{"formula": "tetragonal Zr5Mo(110)", "sg": "P4/mmm, tetragonal", "case": "7.0 Å thin film", "xc": "DFT-PBEsol", "density of states N(E) averaged over approximately EF ± 0.2 eV [states/eV per atom]": 1.489}